Computed values

When Au6Sb3TeSe2 (Cm) is calculated with DFT-PBEsol, the V/N is 22 Å³ per atom.